Calculated properties

[r2SCAN+rVV10] SrBiGe(OH)Se3 (space group C2/m): calculated offset of the lowest direct gap above the band gap E_g in a free-standing single layer = 0.19 eV, depth of the highest occupied state below the vacuum level in an isolated layer = 1.52 eV, ΔE_vac across an isolated layer = 0.00 eV, calculated E_g(monolayer) − E_g(bulk) = -0.23 eV, areal magnetization of an isolated monolayer = 0 μB per nm²
[r2SCAN+D4] Bi2Po3 (space group C2/m): calculated offset of the lowest direct gap above the band gap E_g in a free-standing single layer = 0.12 eV, depth of the highest occupied state below the vacuum level in an isolated layer = 4.98 eV, ΔE_vac across an isolated layer = 0.00 eV, calculated E_g(monolayer) − E_g(bulk) = 0.47 eV, areal magnetization of an isolated monolayer = 0 μB per nm²
[r2SCAN+rVV10] Sn2S3 (tin sesquisulfide) (space group R-3), orbitals: S Sn: calculated offset of the lowest direct gap above the band gap E_g in a free-standing single layer = 0.17 eV, depth of the highest occupied state below the vacuum level in an isolated layer = 5.45 eV, ΔE_vac across an isolated layer = 0.00 eV, calculated E_g(monolayer) − E_g(bulk) = 0.71 eV, areal magnetization of an isolated monolayer = 0 μB per nm²
[r2SCAN+rVV10] Bi2Cr5O18 (space group C2): calculated offset of the lowest direct gap above the band gap E_g in a free-standing single layer = 0.11 eV, depth of the highest occupied state below the vacuum level in an isolated layer = 9.01 eV, ΔE_vac across an isolated layer = 0.00 eV, calculated E_g(monolayer) − E_g(bulk) = -0.04 eV, areal magnetization of an isolated monolayer = 0 μB per nm²
[r2SCAN+rVV10] Hg6SiAs2S2F6 (space group P3m1): calculated offset of the lowest direct gap above the band gap E_g in a free-standing single layer = 0.17 eV, depth of the highest occupied state below the vacuum level in an isolated layer = 6.00 eV, ΔE_vac across an isolated layer = 0.12 eV, calculated E_g(monolayer) − E_g(bulk) = 0.98 eV, areal magnetization of an isolated monolayer = 0 μB per nm²
[r2SCAN+D4] Sb2Po3 (space group R-3m): calculated offset of the lowest direct gap above the band gap E_g in a free-standing single layer = 0.26 eV, depth of the highest occupied state below the vacuum level in an isolated layer = 4.58 eV, ΔE_vac across an isolated layer = 0.00 eV, calculated E_g(monolayer) − E_g(bulk) = 0.36 eV, areal magnetization of an isolated monolayer = 0 μB per nm²
[r2SCAN+rVV10] GeTe (space group R-3m): calculated offset of the lowest direct gap above the band gap E_g in a free-standing single layer = 0.41 eV, depth of the highest occupied state below the vacuum level in an isolated layer = 5.49 eV, ΔE_vac across an isolated layer = 0.06 eV, calculated E_g(monolayer) − E_g(bulk) = 2.02 eV, areal magnetization of an isolated monolayer = 0 μB per nm²